WC run on InN2Sc (P3m1) finished: directionally averaged hole effective mass (harmonic mean) = 0.530 m_e
HSE06 hybrid DFT run on Al6GaN8Sc (P3m1), uniaxial [0001] strain of +2.4% finished: strong-absorption onset (α = 10 μm⁻¹) = 4.998 eV, R at 589 nm = 13.01 %, n(589 nm) = 2.128, k at 589 nm = 0.000, n(193 nm) = 2.563, k at 193 nm = 0.538
SCAN run on CdSe2Zn (P3m1) finished: directionally averaged hole effective mass (harmonic mean) = 0.308 m_e
r2SCAN meta-GGA run on AlLaO3 (Pm-3m), constrained to the LaFeO3 lattice finished: average nearest-neighbor distance = 2.107 angstrom, ⟨d⟩ from the Al site to its 6 NNs = 1.946 angstrom
MACE-MPA-0 (machine-learned potential) run on Al4BaPbS8 (P422), +3% (100) biaxial strain finished: atomic volume = 25.9 Å^3/atom
r2SCAN meta-GGA run on GaO8Pb4Ta (Cmmm), constrained to the Ba4GaTaO8 lattice finished: average nearest-neighbor distance = 2.196 angstrom, ⟨d⟩ from the Pb site to its 9 NNs = 2.831 angstrom
DFT (PBEsol) run on Ta7Ni (Im-3m), +2.25% biaxial strain in the (110) plane, other dimensions held finished: density of states N(E) averaged over approximately EF ± 0.2 eV = 1.069 states/eV per atom, ΔE vs. the undeformed cell = 22.56 meV/atom, mean biaxial stress (tension positive) = 9.002 GPa
r2SCAN meta-GGA run on C2CdHf3 (P63/mmc) finished: a-axis lattice constant = 3.289 angstrom, c-axis length = 20.27 angstrom, volumetric mass density = 11.75 g/cc, average nearest-neighbor distance = 2.401 angstrom, shortest Hf–neighbor distance in the first coordination shell = 2.225 angstrom, longest Hf–neighbour distance in the first coordination sphere = 2.352 angstrom
r2SCAN meta-GGA run on AgNi7 (Fm-3m), constrained to the Cu7Ag lattice finished: density of states N(E) averaged over approximately EF ± 0.2 eV = 1.250 states/eV per atom, spin polarisation near the Fermi level = -79.14 %, largest local spin magnetic moment μ_spin = 0.853 Bohr magnetons
r2SCAN meta-GGA run on Ga3AlN4 (P3m1), -0.8% uniaxial strain along [0001] finished: a-axis lattice constant = 3.172 angstrom, c-axis length = 20.42 angstrom, volumetric mass density = 5.454 g/cc, average nearest-neighbor distance = 1.922 angstrom, shortest Al–neighbor distance in the first coordination shell = 1.883 angstrom, longest Al–neighbour distance in the first coordination sphere = 1.914 angstrom
DFT (PBEsol) run on Ag7Fe (I4/mmm) finished: volumetric mass density = 10.41 g/cc, average nearest-neighbor distance = 2.834 angstrom, a-axis lattice constant = 5.696 angstrom, c-axis length = 7.976 angstrom, ⟨d⟩ from the Fe site to its 12 NNs = 2.839 angstrom
r2SCAN meta-GGA run on V2FeIr9 (P4/mmm) (remark: not the ground state) finished: net spin moment = 0.32 μB/atom